Computed values

## LaSr3O4 in Pm-3m, #221
GGA-PBEsol results
formation energy: -2.8 eV/atom

## LuGeSe3 in P-31m, #162
r²SCAN+rVV10 results
net magnetic moment: 0.0 μB/atom